Simulation summary

1. chalcopyrite AgAlSe2 (I-42d), holes: HSE06 + spin-orbit coupling thermopower S with 1e+18 carriers/cm³ at 300 K 537 μV/K, thermopower S with 1e+19 carriers/cm³ at 300 K 345 μV/K, thermopower S with 1e+20 carriers/cm³ at 300 K 192 μV/K, thermopower S with 1e+21 carriers/cm³ at 300 K 96 μV/K